Computed values

optB88-vdW//rev-vdW-DF2 gives the reaction RhCl(CO)2* + H* → Rh(CO)2* + HCl* on Rh(211) (remark: the same calculation in rev-vdW-DF2 missed its lab check; probably too high; no saddle, and the path may rise further; a reactant or product has no intact minimum) a proposed-path barrier height with the reactants adsorbed far apart as the zero of energy of 1.86 eV.
r2SCAN on HSE06 geometries predicts that C on Si's site next to interstitial H in β-Si3N4 [P63/m] (charge 0, spin 1/2, about Cs symmetry, nucleus: C with 3 N at 1.44 to 1.47 Å, part of the defect and with the most spin) (remark: this charge is never the stable one; in a test radical the isotropic part was over 25% off the all-electron value) has an A_iso(¹³C) of 296 MHz and a dipolar ¹³C hyperfine coupling constant T (A∥ = a_iso + 2T) of 73.8 MHz.
harmonic transition-state theory on optB88-vdW//rev-vdW-DF2 predicts that the reaction Ni(acac)* + O* → Ni(CH3C(O)CHC(CH2)O)* + OH* on Ni(111) (acac: acetylacetonate) (remark: the same calculation in rev-vdW-DF2 missed its lab check on barriers; the barrier may be too low, as DFT didn't follow the whole path) has a log10 of the forward rate constant in s⁻¹ at 200 °C, per site at unit coverages of 3.9, a log10 of the forward rate constant in s⁻¹ at 300 °C, per site at unit coverages of 5.2, a log10 of the forward rate constant in s⁻¹ at 400 °C, per site at unit coverages of 6.2 and a log10 of the reverse rate coefficient in s⁻¹ per surface site at 300 °C, for unit coverages of the reacting species of 5.9.
r2SCAN predicts that a Ga atom (bonded to 4 O; 1.94 Å from the defect) at an O vacancy (charge 0; the missing O was bonded to 3 Ga; nearest metals Ga at 1.4 Å, Ga at 1.7 Å, Ga at 1.9 Å, Zn at 3.5 Å and Zn at 3.5 Å) in a-In–Ga–Zn–O with cation ratio In:Ga:Zn = 1:3:2 (remark: such values missed their lab check; a learned potential made the glass) has a gallium-71 quadrupolar coupling C_Q of 27.9 MHz and an EFG asymmetry parameter η of 0.36.
a collision-limit estimate on r2SCAN-D4//PBE0-D3(BJ) with Lindemann falloff gives the gas-phase reaction Si2H6 → SiH3SiH2 + H (remark: not checked against measurements) a decadic logarithm of the maximum rate coefficient in s⁻¹ at 300 °C in 100 Pa of N2 of -14.7.
r2SCAN+rVV10 gives Si(111), with one H on each top Si atom, after adsorbing 3.5 H per nm² (1.15 nm² cell) (remark: a rebuilt layer, which a real surface needn't reach) a mean Bader charge of lifted surface Si bonded to 2 H from the added atoms, before modification of -0.01 e, a mean Bader charge on the modified surface, lifted Si bonded to 2 added H of 1.41 e, a mean Si–Si back-bond length before modification (intact bonds, lifted surface Si bonded to 2 added H) of 2.346 angstrom and an average length of the intact Si–Si back bonds after surface modification, for a lifted surface Si bonded to 2 added H of 2.366 angstrom.
PBEsol + a Boltzmann size-effect model predicts that CsCl-type RhBe (orientation-averaged, single crystal, diffuse surface scattering (p = 0)) (remark: not checked against measurements; its bulk resistivity comes from a calculation that missed its lab check) has a line resistivity at 295 K (5 nm CD, aspect ratio 1) of 16.4 μΩ-cm, a line resistivity at 295 K (10 nm CD, aspect ratio 1) of 11.1 μΩ-cm, a line resistivity at 295 K (20 nm CD, aspect ratio 1) of 8.40 μΩ-cm and a line resistivity at 295 K (50 nm CD, aspect ratio 1) of 6.86 μΩ-cm.
rev-vdW-DF2 on r2SCAN+rVV10 geometries gives one NO molecule in a-SiOC (9 at.% C, H-free, Si42C10O64 supercell) (at the bottleneck of a single glass model, ring made of 6 Si, 1 C and 5 O, centered 1.6 Å from the nearest atom of the undeformed glass, closest gas–glass pair O–O at 2.27 Å) (remark: not checked against measurements; the glass is a bond-switching model; the search can miss sites where the gas takes an electron or reacts) a bottleneck energy of the easiest permeation path through the glass, relative to the permeant in vacuum of 2.15 eV and a migration barrier from the lowest-energy site to the highest saddle point on the most favorable path through the glass of 2.47 eV.
HSE06 gives a Ga dangling bond (backed by three As) with added H near the interface of Al2O3 on In0.5Ga0.5As(110) (0.8 Å into In0.5Ga0.5As from interface 2, bottom In0.5Ga0.5As (110) face / Al2O3) (remark: one site in one model; a lower structure may be missing; not checked against measurements) a binding energy (positive if bound) relative to interstitial H 8.0 Å into the In0.5Ga0.5As (Fermi level at the VBM of In0.5Ga0.5As) of 0.22 eV, a binding energy (positive if bound) relative to interstitial H 8.0 Å into the In0.5Ga0.5As (Fermi level at mid-gap of In0.5Ga0.5As) of 0.74 eV and a binding energy (positive if bound) relative to interstitial H 8.0 Å into the In0.5Ga0.5As (Fermi level at the CBM of In0.5Ga0.5As) of 1.26 eV.
r2SCAN gives zirconium-doped wurtzite Al0.75Sc0.25N (12.5% of the cation sites) with 4.17% compensating cation vacancies (no applied stress, one SQS realization with cell contents Al28Sc12Zr6N48) (remark: the same calculation in r2SCAN+rVV10 missed its lab check) a kt² of 21.3 %.
rev-vdW-DF2 predicts that CH3CHCC adsorbed on Co/Si-terminated CoSi2(110) has an adsorbate net charge from Bader charge analysis of -1.93 e, a work function change upon adsorption at one adsorbate per 1.21 nm² of -0.24 eV and a largest harmonic frequency of the adsorbed species of 3001 cm⁻¹.
HISS predicts that technetium at the hafnium position in monoclinic hafnium oxide [P21/c, No. 14] (spin magnetic moments of 1 and 2 μB in charge states +2 and +1, respectively) (remark: such values missed their lab check) has a PL band width W(0 K) for electron capture by the +2 state of 0.55 eV.
ωB97M-V//ωB97X-D3(BJ) gives gaseous InMe2(GeH3) (name: (germyl)dimethylindium) a cation relaxation energy (E_relaxed − E_neutral geometry) of -0.93 eV and a change in anion energy upon geometry optimization from the neutral structure of -0.59 eV.
RPBE//rev-vdW-DF2 predicts that the reaction Ni(CH2CHCH2)(Cp)* → Ni(CH2CHCH)(Cp)* + H* on Si-terminated NiSi2(111) has a barrier height from the adsorbed reactant to the transition state of 1.41 eV and an apparent activation barrier, referenced to the gas-phase reactant of 0.96 eV.
harmonic transition-state theory on r2SCAN+rVV10//rev-vdW-DF2 predicts that the surface reaction H2O* + Cl* → HCl* + OH* on the Si-terminated (112) surface of tetragonal WSi2 (remark: the same calculation in rev-vdW-DF2 missed its lab check on barriers) has a log10 of the reverse rate coefficient in s⁻¹ per surface site at 300 °C, for unit coverages of the reacting species of 12.2.
TASK on r2SCAN+rVV10 geometries gives a shorted capacitor of polar (Pca21) Hf0.5Zr0.5O2 (111) between Ru(0001) electrodes (6 cation planes thick, ordered alloy, hcp Ru strained to fit the film, abrupt single-domain model, polarization counted from cubic fluorite, with W in place of all the outermost cations and 1 O added for each outermost cation at its top interface, at the top electrode) (remark: the same calculation in r2SCAN+rVV10 missed its lab check; includes any change in the interface's bonding) an n-type Schottky barrier for P away from the electrode relative to P toward it of 0.47 eV.